We ran r²SCAN on HSE06 geometries on Be on B's site next to C on N's site in h-BN [P63/mmc] (at the measured lattice, charge +1, spin 1/2, about Cs symmetry) and found that its net spin on all the B atoms is 0.00 electrons, its net spin on all the Be atoms is 0.03 electrons, its net spin on all the C atoms is -0.11 electrons and its net spin on all the N atoms is 1.09 electrons.